Simulation summary

[r²SCAN+rVV10] SnNp3K3S8 (space group #166): spin polarisation of current = 18 %
[r²SCAN+rVV10] Bi2TlAu2Rb3 (space group #6): hole mass (along b) = 0.27 m_e, hole mass (at 4° from [101]) = 0.48 m_e, hole mass (at 10° from [10−1]) = 0.72 m_e